A neutral H vacancy (site 3 of 3) in BaH4O3 (Pmc21) (32-atom cell) was studied in hybrid DFT (HSE06), where its calculated largest Eg near the Fermi energy equals 3.145 eV, its calculated energy gap between occupied and unoccupied states equals 3.145 eV, its total magnetic moment per cell equals 1 Bohr magnetons and its highest spin magnetic moment among all atomic sites equals 0.333 Bohr magnetons.

Zn substituting for Co (Zn_{Co}) in L21 FeCo2Ge (1 in 16) was studied in rMS-RPBEl (remark: doubtful: the average over energy may be far from the value at the Fermi level itself, and can even change the other way), where its density of states N(E) averaged over approximately EF ± 0.4 eV equals 0.635 states/eV per atom and its degree of spin polarisation around EF equals -50.56 %.

Within AM05, tetragonal V5W4Ru (P4/mmm) is found to have a density of states N(E) averaged over approximately EF ± 0.2 eV of 0.582 states/eV per atom.

Co2Ge3 (C2/c) was studied in BEEF-vdW (remark: doubtful: it includes the strain energy of another functional's geometry), where its enthalpy of formation equals -0.05 eV/atom.

Within DFT (r2SCAN), a neutral Cd-on-Zn antisite defect (Cd_{Zn}) in tetragonal ordered Cd0.5Zn0.5O (P-4m2) (32-atom cell) is found to have a calculated largest Eg near the Fermi energy of 0.315 eV and a calculated energy gap between occupied and unoccupied states of 0.315 eV.

Within DFT-PBEsol, the (0001) trigonal Co2AlGe2 surface (P-3m1) (14.1 Å film) is found to have an E_vac − EF of 4.83 eV.

Within optB88-vdW, the (11-20) rhombohedral NaZrS2 surface (R-3m) (5.4 Å film) is found to have an E_vac − EF of 3.69 eV.

orthorhombic Pt8CuAg3Ga4 (Immm) was studied in DFT (r2SCAN), where its average distance d_avg from Ag to the 12 nearest atoms equals 2.798 Å.

Within rev-vdW-DF2, a (001) film of BaCuSe2 (about 9 Å thick (on the ordered crystal's own axes), with S for the outermost Se) is found to have a density of states N(E) averaged over approximately EF ± 0.2 eV of 0.259 states/eV per atom.

Within DFT (r2SCAN), Be substituting for Mg (Be_{Mg}) (site 1 of 2) in rhombohedral MgBiO3 (R3) (1 in 8) is found to have a cell length a of 5.541 Å, a unit-cell edge length c of 14.32 Å, a ⟨dNN⟩ (dopant site, 6-fold coordination) of 2.122 Å and a per-atom volume change ΔV/V0 of 0.672 %.

rhombohedral Rb2AuCl (R-3m) was studied in r2SCAN+D3(BJ), where its enthalpy of formation equals -1.23 eV/atom.

Within HSE12s, the (11-20) rhombohedral NiAgAl3 surface (R3m) (7.1 Å film) (remark: doubtful) is found to have a density of states N(E) averaged over approximately EF ± 0.2 eV of 0.328 states/eV per atom.

Within MACE-MPA-0 (machine-learned potential), a neutral O vacancy in BaInTeO6 (P312) (27-atom cell, from the pure elements) is found to have a ΔEf of -0.79 eV.

Ti substituting for Cd (Ti_{Cd}) in wurtz-stannite Cu2CdSiS4 (1 in 4) was studied in r2SCAN+rVV10, where its total magnetic moment per cell equals 2 Bohr magnetons and its highest spin magnetic moment among all atomic sites equals 1.525 Bohr magnetons.

Within hybrid DFT (HSE06), S substituting for N (S_{N}) (site 2 of 5) in monoclinic ordered In0.6Ga0.4N (Cm) (1 in 15) (remark: doubtful: it includes the strain energy of another functional's geometry) is found to have a substitutional energy of 0.58 eV.

Within r2SCAN+SOC, the (110) surface of Cs2TaBr6 (Fm-3m) (3.8 Å film) (remark: doubtful: it includes the strain energy of another functional's geometry) is found to have a surface energy γ of 0.13 J m-2.

Within rVV10, wurtzite-stannite Cu2ZnGeS4 (Pmn21) is found to have a calculated E_gap of 0.54 eV. Measurements on Cu2ZnGeS4 (Pmn21) find a band gap of 2.25 eV (wurtz-stannite, direct).

Within r2SCAN+D3(BJ), a sheet of Pt2Se3Te (P21/m) (1 layer) is found to have a cleavage energy Ecl of 0.50 J m-2.

Se substituting for S (Se_{S}) in monoclinic Sc4SbS2 (P2_1/m) (1 in 8) was studied in hybrid DFT (HSE06), where its density of states N(E) averaged over approximately EF ± 0.4 eV equals 0.408 states/eV per atom.

Within hybrid DFT (HSE06), the (001) tetragonal CaPd4Ge2 surface (P4_2/mnm) (9.6 Å film) (remark: doubtful: it includes the strain energy of another functional's geometry) is found to have a surface energy γ of 1.35 J m-2.

monoclinic ordered Hf0.5Zr0.5S2 (P2/m) was studied in r2SCAN+D3(BJ), where its volume per atom equals 22.9 Å^3/atom.

tetragonal MnAlSi (P4/nmm) was studied in DFT (LDA) (remark: doubtful: it includes the strain energy of another functional's geometry), where its enthalpy of formation equals -0.32 eV/atom.

A neutral vacancy on the Au sublattice (V_{Au}) (next to 6 Au and 8 Rb) in tetragonal FrRb2Au3 (P4/mmm) (24-atom cell, from the pure elements) was studied in r2SCAN+D4+SOC, where its ΔEf equals 0.20 eV.

monoclinic K2ScSbTe4 (P2/m) was studied in DFT-PBEsol, where its average electron effective mass equals 0.20 mₑ.